First-principles data

With DFT-LDA, we obtain for Al2As4Ga5Sb3 [R3m, no. 160] (remark: doubtful: it includes the strain energy of another functional's geometry) an enthalpy of formation of -0.22 eV/atom.
With DFT (PBEsol), we obtain for Ba2Bi2O7 [Imma, no. 74] an enthalpy of formation of -1.74 eV/atom.
Calculations on NaO3RbTi [Cmcm, no. 63] with r2SCAN meta-GGA yield an enthalpy of formation of -2.67 eV/atom.
As measured, LaAsO4 (P21/c) has a formation enthalpy of -2.6894 eV/atom (298 K). Calculations on scheelite-type lanthanum orthoarsenate with DFT (PBEsol) yield an enthalpy of formation of -2.43 eV/atom.
With BEEF-vdW, we obtain for Ir5Ru3 [P4/mmm, no. 123] an enthalpy of formation of -0.03 eV/atom.
With r2SCAN meta-GGA, we obtain for BeTe2Zn [I-42d, no. 122] an enthalpy of formation of -0.51 eV/atom.
Calculations on orthorhombic caesium lead bromide [Pnma, no. 62] with optPBE-vdW yield an enthalpy of formation of -1.62 eV/atom.
Calculations on As3B4P [Cm, no. 8] with r2SCAN meta-GGA yield an enthalpy of formation of -0.18 eV/atom.
Calculations on Er2In3La [P4/mmm, no. 123] with DFT (PBEsol) yield an enthalpy of formation of -0.57 eV/atom.
Calculations on Au3Rh [Pm-3m, no. 221] with DFT (PBEsol) yield an enthalpy of formation of 0.16 eV/atom.
Calculations on AgGa2InLa [Imm2, no. 44] with r2SCAN meta-GGA yield an enthalpy of formation of -0.51 eV/atom.
With r2SCAN meta-GGA, we obtain for La3S4Sc [Cmmm, no. 65] an enthalpy of formation of -2.32 eV/atom.
Calculations on AgS3Ta [Cmcm, no. 63] with r2SCAN meta-GGA yield an enthalpy of formation of -0.80 eV/atom.
With r2SCAN+SOC, we obtain for Y4ZrCu [P4/mmm] an enthalpy of formation of -0.02 eV/atom.
With r2SCAN meta-GGA, we obtain for LuNiZn [P-62m, no. 189] an enthalpy of formation of -0.31 eV/atom.
Calculations on AlSb2Tl [I-42d, no. 122] with PET-MAD-S 1.6 (machine-learned potential) yield an enthalpy of formation of -0.10 eV/atom.
Calculations on Cs3LuBrCl5 [P1] with PET-MAD-S 1.6 (machine-learned potential) yield an enthalpy of formation of -2.43 eV/atom.
With r2SCAN+D3(BJ), we obtain for SrZnO2 [P3121] an enthalpy of formation of -2.33 eV/atom.
Calculations on CaGeNi4P2 [P4/mmm, no. 123] with r2SCAN meta-GGA yield an enthalpy of formation of -0.64 eV/atom.
With vdW-DF2, we obtain for BaGaPt [P63/mmc, no. 194] an enthalpy of formation of -0.94 eV/atom.
Calculations on Te2Ti6Zn [P-62m, no. 189] with SCAN yield an enthalpy of formation of -0.45 eV/atom.
With r2SCAN meta-GGA, we obtain for CaO6PbTi2 [Pmm2, no. 25] an enthalpy of formation of -3.01 eV/atom.
With DFT (PBEsol), we obtain for BaCaAsBr [R-3m] an enthalpy of formation of -1.62 eV/atom.
With DFT-LDA, we obtain for Pt3S3Se5Ti [Pm, no. 6] (remark: doubtful: it includes the strain energy of another functional's geometry) an enthalpy of formation of -0.60 eV/atom.
With r2SCAN+rVV10, we obtain for MoTe4Zr [Pmmn, no. 59] an enthalpy of formation of -0.54 eV/atom.
With DFT (PBEsol), we obtain for Au2ZrCl6 [P-3m1] an enthalpy of formation of -0.93 eV/atom.
Calculations on AuBa2Bi [Fm-3m, no. 225] with DFT (PBEsol) yield an enthalpy of formation of -0.84 eV/atom.
With r2SCAN+rVV10, we obtain for Ca2BiInS5 [Cmc21] an enthalpy of formation of -1.44 eV/atom.
Calculations on RbCsNa2SeS [Imm2] with r2SCAN+SOC yield an enthalpy of formation of -1.30 eV/atom.
With vdW-DF-C09, we obtain for Mg4P2RbSb [P4/mmm, no. 123] (remark: doubtful: it includes the strain energy of another functional's geometry) an enthalpy of formation of -0.56 eV/atom.
With MACE-MPA-0 (machine-learned potential), we obtain for Ni4SiY [Cmmm, no. 65] an enthalpy of formation of -0.60 eV/atom.
With r2SCAN meta-GGA, we obtain for Ba2Nb2O8Sr [R-3m, no. 166] an enthalpy of formation of -3.14 eV/atom.